DFT results

Formula & Space group & Case & Theory & Remark & Specific surface energy [J/m²] \\
\hline
MgZnSi2P4(102) & I-4 & - & r²SCAN & - & 0.94 \\
Ag3BiTe4(100) & C2/m & - & r²SCAN+rVV10 & - & 0.47 \\
Rh & Fm-3m & (110) surface & r²SCAN & - & 2.66 \\
RbSrCl3(01-12) & R-3 & - & r²SCAN & - & 0.20 \\
Li2CaSiO4 & I-42m & (114) surface & r²SCAN+rVV10 & - & 1.43 \\
YNi3 & R-3m & (0001) surface & r²SCAN & - & 1.65 \\
YMoF6(02-21) & R-3 & - & r²SCAN & may be polar & 0.87 \\
Hg2CdTeS2(310) & Cmc21 & - & r²SCAN+rVV10 & perhaps lowered by a distortion & 0.34 \\
Ba2SiSe4 & P21/m & (001) surface & r²SCAN+rVV10 & - & 0.47 \\
TcNi(100) & P4/mmm & - & r²SCAN & - & 2.74 \\
Cr3NbS8(01-12) & R-3m & - & r²SCAN & - & 0.34 \\
Ti5Sn3O(10-11) & P63/mcm & - & r²SCAN & - & 1.43 \\
delta-FeAl3Si2(001) & Pbcn & no spin & PBEsol & - & 1.48 \\
CaSc4O6(130) & Cmcm & - & r²SCAN & - & 1.07 \\
MgPd4H4 & I4/m & (100) surface & r²SCAN & - & 1.07 \\
Na3SbTe3(111) & P213 & - & r²SCAN & - & 0.26 \\
chalcopyrite ZnGeAs2 & I-42d & (102) surface & r²SCAN & - & 0.74 \\
Mn5Co3(001) & Cmmm & - & r²SCAN & - & 2.28 \\
TlDyS2(0001) & R-3m & - & r²SCAN+rVV10 & - & 0.33 \\
Ag2Au3(111) & P4/m & - & PBEsol & - & 1.18 \\
Hg4TeS3(110) & Pmn21 & - & r²SCAN+rVV10 & - & 0.27 \\
cubic sodium tetraselenophosphate(310) & I-43m & - & r²SCAN+rVV10 & perhaps lowered by a distortion & 0.55 \\
Na6Zn(SO4)4·2H2O(01-2) & P-1 & - & r²SCAN+rVV10 & - & 0.43 \\
Lu3Os4Si13(210) & Pm-3n & - & r²SCAN & perhaps lowered by a distortion & 1.47 \\